First-principles data

According to PBEsol (partly with r2SCAN force constants) + T-matrix and Boltzmann transport, Re on the Al site in wurtzite AlN [P63mc, no. 186] (neutral defects, 1 × 10²⁰ cm⁻³, directionally averaged) (remark: the same calculation in r2SCAN missed its lab check) has a 300 K lattice thermal conductivity with phonon MFPs boundary-limited to 20 nm of 25.9 W m⁻¹ K⁻¹, a 300 K lattice thermal conductivity with phonon MFPs boundary-limited to 100 nm of 47.7 W m⁻¹ K⁻¹ and a 300 K lattice thermal conductivity with phonon MFPs boundary-limited to 1000 nm of 65.7 W m⁻¹ K⁻¹. At the PBEsol (partly with r2SCAN force constants) + T-matrix and Boltzmann transport level, Ge on the As site in B3 AlAs (defects of charge -1 at 1 × 10²⁰ cm⁻³, no scattering by free electrons or holes) (remark: the same calculation in r2SCAN missed its lab check on dopants that give free carriers; the defect's scattering is probably a little low; the change in the bonds probably reaches beyond the atoms calculated) shows a 300 K lattice thermal conductivity with phonon MFPs boundary-limited to 20 nm of 7.43 W m⁻¹ K⁻¹, a 300 K lattice thermal conductivity with phonon MFPs boundary-limited to 100 nm of 18.2 W m⁻¹ K⁻¹ and a 300 K lattice thermal conductivity with phonon MFPs boundary-limited to 1000 nm of 39.8 W m⁻¹ K⁻¹. According to HSE06 (partly with r2SCAN force constants) + T-matrix and Boltzmann transport, In on the Ge site in tetragonal GeO2 (-1 charge state, 1 × 10²⁰ defects per cm³, excluding scattering by free carriers, isotropic average) (remark: the same calculation in r2SCAN missed its lab check on dopants that give free carriers) has a lattice thermal conductivity κ_L at 300 K in the mass-only approximation for defect scattering of 49.0 W m⁻¹ K⁻¹. At the PBEsol (partly with r2SCAN force constants) + T-matrix and Boltzmann transport level, H on the O site in monoclinic HfO2 [P21/c, no. 14] (O_3c site, defect charge +1, N_def = 1×10²⁰ cm⁻³, scattering by carriers omitted, directional average) (remark: the same calculation in r2SCAN missed its lab check on dopants that give free carriers; the host's anharmonic force constants fit less well than usual) shows a lattice thermal conductivity κ_L at 300 K in the mass-only approximation for defect scattering of 13.1 W m⁻¹ K⁻¹. At the HSE06 (partly with r2SCAN force constants) + T-matrix and Boltzmann transport level, Na in an interstitial position in 3C-SiC (q = +1, without phonon-carrier scattering) (remark: the same calculation in r2SCAN missed its lab check on dopants that give free carriers; the defect's scattering is probably a little low; may not be converged in the phonon mesh) shows a lattice heat conductivity for 1 × 10¹⁷ defects per cubic centimetre at 300 K of 540 W m⁻¹ K⁻¹, a κ_lat(300 K) at a defect concentration of 1×10¹⁸ cm⁻³ of 532 W m⁻¹ K⁻¹, a lattice thermal conductivity at 300 K for a defect concentration of 1 × 10¹⁹ cm⁻³ of 468 W m⁻¹ K⁻¹, a k_ph (300 K, defect conc. 1e20 cm⁻³) of 286 W m⁻¹ K⁻¹ and a lattice thermal conductivity at 300 K for a defect concentration of 1 × 10²¹ cm⁻³ of 132 W m⁻¹ K⁻¹. According to PBEsol (partly with r2SCAN force constants) + T-matrix and Boltzmann transport, interstitial Ni in AlSb [F-43m] (neutral) (remark: the same calculation in r2SCAN missed its lab check) has a lattice heat conductivity for 1 × 10¹⁷ defects per cubic centimetre at 300 K of 40.7 W m⁻¹ K⁻¹, a κ_lat(300 K) at a defect concentration of 1×10¹⁸ cm⁻³ of 40.3 W m⁻¹ K⁻¹, a lattice thermal conductivity at 300 K for a defect concentration of 1 × 10¹⁹ cm⁻³ of 36.6 W m⁻¹ K⁻¹, a k_ph (300 K, defect conc. 1e20 cm⁻³) of 23.0 W m⁻¹ K⁻¹ and a lattice thermal conductivity at 300 K for a defect concentration of 1 × 10²¹ cm⁻³ of 9.68 W m⁻¹ K⁻¹. At the r2SCAN + T-matrix and Boltzmann transport level, Rh on the Ga site in wurtzite GaN (defects of charge +2 at 1 × 10²⁰ cm⁻³, no scattering by free electrons or holes) (remark: this method missed its lab check on dopants that give free carriers; the defect's scattering is probably a little low) shows a κ_lat perpendicular to c at 300 K of 132 W m⁻¹ K⁻¹ and a lattice contribution to the thermal conductivity in the c direction at 300 K of 124 W m⁻¹ K⁻¹. According to r2SCAN + T-matrix and Boltzmann transport, substitutional S in diamond cubic Si (q = +2, without phonon-carrier scattering) (remark: this method missed its lab check on dopants that give free carriers) has a lattice heat conductivity for 1 × 10¹⁷ defects per cubic centimetre at 300 K of 165 W m⁻¹ K⁻¹, a κ_lat(300 K) at a defect concentration of 1×10¹⁸ cm⁻³ of 164 W m⁻¹ K⁻¹, a lattice thermal conductivity at 300 K for a defect concentration of 1 × 10¹⁹ cm⁻³ of 158 W m⁻¹ K⁻¹, a k_ph (300 K, defect conc. 1e20 cm⁻³) of 124 W m⁻¹ K⁻¹ and a lattice thermal conductivity at 300 K for a defect concentration of 1 × 10²¹ cm⁻³ of 65.5 W m⁻¹ K⁻¹.